[r2SCAN] BiAl(BO3)2 (space group P63/m, hexagonal), v_O^0: change in net spin moment caused by a single vacancy = 0.00 Bohr magnetons